Formula; Symmetry; Case; Theory; Result
ordered TiSi0.5Ge0.5; No. 47; at 10 GPa; GGA-PBE; DOS within ~0.2 eV of EF 0.550 states/eV per atom
TiSi; Cmmm; -; r²SCAN; minimum optical phonon frequency ω_min at the Γ point (imaginary modes negative) 149.4 cm^-1
ordered YSc0.5Al0.5N2; No. 139; -; GGA-PBE; calculated smallest direct gap 0.476 eV
ordered W0.75Mo0.25Si2; No. 10; -; GGA-PBEsol; "a-axis length 4.516 Å; lattice constant b 4.525 Å; cell parameter along the c axis 7.833 Å; mass density 9.048 g/cc; mean nearest-neighbour distance 2.590 Å; lattice parameter β (conventional cell) 90.14 degrees"
A-type Y2O3; P-3m1; -1% biaxial strain in the (10-10) plane; GGA-PBEsol; "E(ε) − E(0) 1.276 meV atom⁻¹; avg. in-plane stress (+ = tension) -1.391 GPa"
ordered Sn0.5Ge0.25Si0.25O2; No. 82; +1.5% biaxial strain in the (100) plane, other dimensions held; GGA-PBEsol; electron band mass 0.19 mₑ
Co5 Ir1; No. 12; +1.5% uniaxial strain along [100]; GGA-PBEsol; magnetic moment per atom 1.35 μB/atom
In2GaAlAs4; P-4m2; -; SevenNet-l3i5 (machine-learned potential); volume per atom 26.6 Å³ per atom
Bi1 S2 Tl1; No. 166; -1.2% uniaxial strain along [11-20]; GGA-PBEsol; minimum optical phonon frequency ω_min at the Γ point (imaginary modes negative) 43.07 cm^-1
Sc4In3N7; R-3m; R-3m order with 43% unlike pairs; vdW-DF; ΔHf -1.15 eV per atom
Al2 Bi1 La1 O6; No. 121; +1.5% biaxial strain in the (001) plane, other dimensions held; GGA-PBE; calculated smallest direct gap 2.484 eV
Ga1 K3 Se3; No. 14; -3% biaxial strain in the (010) plane; GGA-PBE; volume per atom 32.1 Å³ per atom